PBEsol gives monoclinic Al6Fe6Cu3Mn [C2, monoclinic] a shortest Cu nearest-neighbour distance of 2.464 Å and a maximum first-shell Cu–neighbour separation r_max of 2.959 Å.